First-principles data

Task: estimate the r²SCAN result for PbSr2Ba2Te5 [Amm2, orthorhombic].
Answer: directionally averaged hole effective mass (harmonic mean) 0.463 m₀ and mixing enthalpy with respect to I4/mmm Sr4PbTe5 and I4/mmm Ba4PbTe5 15.05 meV per atom

Q: What does r²SCAN give for SnAu2BaSe2S2 [C2, monoclinic]?
A: The directionally averaged hole effective mass (harmonic mean) is 0.626 m₀ and the mixing enthalpy with respect to I222 BaAu2SnS4 and I222 BaAu2SnSe4 is 4.741 meV per atom.

Task: estimate the PBEsol result for Sr6SeTe5 [C2/m].
Answer: directionally averaged hole effective mass (harmonic mean) 0.338 m₀

Task: estimate the optPBE-vdW result for AuLuBaTe3 [Cmcm, orthorhombic].
Answer: directionally averaged hole effective mass (harmonic mean) 0.287 m₀

Task: estimate the PBEsol result for La5NO2Se4 [C2/m, monoclinic].
Answer: directionally averaged hole effective mass (harmonic mean) 2.078 m₀

Q: What does HSE06 give for K3RbAl4As4O2 [P1] (remark: doubtful)?
A: The directionally averaged hole effective mass (harmonic mean) is 0.450 m₀.

Task: estimate the r²SCAN result for SrAu2SnSeS3 [P1].
Answer: directionally averaged hole effective mass (harmonic mean) 0.720 m₀

Task: estimate the rVV10 result for a 2D sheet of CaSb2O4 [C2/m, monoclinic] (1 layer).
Answer: directionally averaged hole effective mass (harmonic mean) 1.075 m₀

Q: What does r²SCAN give for LiNaRb2Te2 [P-4m2, tetragonal] (remark: doubtful)?
A: The directionally averaged hole effective mass (harmonic mean) is 0.976 m₀.

Task: estimate the HISS+SOC result for Sc2Ga3AlN6 [C2/m] (remark: doubtful).
Answer: directionally averaged hole effective mass (harmonic mean) 0.621 m₀

Task: estimate the r²SCAN result for HgCdMg2Se4 [I-4, tetragonal].
Answer: directionally averaged hole effective mass (harmonic mean) 0.528 m₀, modulus of rigidity (Hill average) 16.10 GPa, Hill-averaged Young's modulus 43.64 GPa, elastic stiffness coefficient c11 61.95 GPa, elastic stiffness coefficient c12 44.24 GPa and elastic stiffness coefficient c13 44.39 GPa

Task: estimate the rVV10 result for a 2D sheet of As2O3 [C2, monoclinic] (2 layers).
Answer: directionally averaged hole effective mass (harmonic mean) 1.325 m₀

Q: What does r²SCAN give for a 2D sheet of SnGeS3 [P21/c, monoclinic] (2 layers)?
A: The directionally averaged hole effective mass (harmonic mean) is 0.678 m₀.

Q: What does r2SCAN+D3(BJ) give for AuAgBaF12 [Pmm2, orthorhombic] (remark: doubtful)?
A: The directionally averaged hole effective mass (harmonic mean) is 5.489 m₀.

Q: What does PBEsol give for GaMg2SbN4 [Pmc21, orthorhombic] (remark: doubtful)?
A: The directionally averaged hole effective mass (harmonic mean) is 1.454 m₀.

Q: What does LDA give for a 2D sheet of InScS3 [Cmc21, orthorhombic] (1 layer)?
A: The directionally averaged hole effective mass (harmonic mean) is 0.371 m₀.

Q: What does SOGGA give for chalcopyrite AgGaSe2 [I-42d] (remark: doubtful: the gap is so narrow that the bands may be inverted)?
A: The directionally averaged hole effective mass (harmonic mean) is 0.097 m₀.

Task: estimate the HSE06 result for CaZrAsPO8 [Cm] (remark: doubtful).
Answer: directionally averaged hole effective mass (harmonic mean) 3.267 m₀

Task: estimate the PBEsol result for LuAlTa2O8 [P2].
Answer: directionally averaged hole effective mass (harmonic mean) 1.629 m₀, modulus of rigidity (Hill average) 66.59 GPa, Hill-averaged Young's modulus 179.2 GPa, highest Γ-point phonon frequency of the simulation cell 817.9 cm-1, Poisson's ratio (Voigt–Reuss–Hill average) 0.346 and aggregate compressional wave velocity VP 5.769 km/s

Q: What does LDA give for Ca7PbO4Po4 [I-42m]?
A: The directionally averaged hole effective mass (harmonic mean) is 0.377 m₀.

Q: What does optB88-vdW give for GaAgMg2Se4 [I-42m, tetragonal]?
A: The directionally averaged hole effective mass (harmonic mean) is 0.453 m₀.

Task: estimate the BLYP+U result for ZnAgCuBr4 [P222, orthorhombic].
Answer: directionally averaged hole effective mass (harmonic mean) 1.017 m₀ and mixing enthalpy with respect to P-42m Cu2ZnBr4 and P-42m Ag2ZnBr4 2.032 meV per atom

Q: What does PBEsol give for PdZr2S6 [P-1, triclinic]?
A: The directionally averaged hole effective mass (harmonic mean) is 0.664 m₀.

Q: What does r²SCAN give for ordered W0.2Mo0.8S2 [Cm, monoclinic]?
A: The directionally averaged hole effective mass (harmonic mean) is 0.703 m₀.

Task: estimate the r²SCAN result for MgZn4Se4Te [Cm] (remark: doubtful).
Answer: directionally averaged hole effective mass (harmonic mean) 0.345 m₀

Q: What does PBEsol give for ordered Hg0.4Zn0.6Te [Cm, monoclinic] (remark: doubtful: the gap is so narrow that the bands may be inverted)?
A: The directionally averaged hole effective mass (harmonic mean) is 0.073 m₀.

Task: estimate the r²SCAN result for ScLuY2S6 [C2/m, monoclinic].
Answer: directionally averaged hole effective mass (harmonic mean) 0.684 m₀, median optical excitation energy 5.547 eV and mixing enthalpy with respect to Cmcm YLuS3 and Cmcm YScS3 -0.818 meV per atom

Q: What does r²SCAN give for Mn2CsFrBr6 [P-6m2, hexagonal] (remark: not the ground state; doubtful)?
A: The directionally averaged hole effective mass (harmonic mean) is 1.258 m₀.

Q: What does LDA give for AgRbI2 [I-4m2, tetragonal]?
A: The directionally averaged hole effective mass (harmonic mean) is 0.628 m₀.

Q: What does HSE06 give for RbTlIn2I4 [P2/m] (remark: doubtful)?
A: The directionally averaged hole effective mass (harmonic mean) is 0.370 m₀.

Q: What does r2SCAN+rVV10 give for a 2D sheet of NiCO5 [P1, triclinic] (1 layer) (remark: doubtful: the run may have ended in a false, metastable or unconverged electronic or spin state)?
A: The directionally averaged hole effective mass (harmonic mean) is 1.849 m₀ and the maximum atom-resolved spin moment is 1.463 μ_B.

Q: What does MS1 give for Sr2SO5 [C2]?
A: The directionally averaged hole effective mass (harmonic mean) is 1.830 m₀.